{"formula": "Sn on Ga's site with added F near the interface of amorphous SiO2 on amorphous InGaZnO4 (model 2)", "case": "2.5 Å into the amorphous InGaZnO4 from interface 1", "xc": "r²SCAN", "remark": "one site in one model; includes a wider rearrangement of the stack; not checked against measurements", "binding energy (positive if bound) relative to a free F atom (charge +1 before and after) [eV]": -0.51, "binding energy (positive if bound) relative to a free F atom (Fermi level at the VBM of amorphous InGaZnO4) [eV]": 2.16, "binding energy (positive if bound) relative to a free F atom (Fermi level at mid-gap of amorphous InGaZnO4) [eV]": 2.91, "binding energy (positive if bound) relative to a free F atom (Fermi level at the CBM of amorphous InGaZnO4) [eV]": 3.67}